At the SCAN level, Ag<sub>4</sub>OF [No. 10] (remark: doubtful: it includes the strain energy of another functional's geometry) shows an E<sub>mix</sub> (ref. Ag<sub>2</sub>F and Ag<sub>2</sub>O, both P-3m1) of -14.85 meV atom⁻¹.